[rev-vdW-DF2] an adlayer of C6H6 on Mo(110), 1.75 nm² cell: surface work function at 0.6 adsorbates/nm² = 4.39 eV, mean net charge per adsorbate from Bader analysis, coverage 0.6 per nm² = -0.87 e, surface work function at 1.1 adsorbates/nm² = 4.02 eV, mean net charge per adsorbate from Bader analysis, coverage 1.1 per nm² = -0.92 e, surface work function at 1.7 adsorbates/nm² = 3.73 eV, mean net charge per adsorbate from Bader analysis, coverage 1.7 per nm² = -0.98 e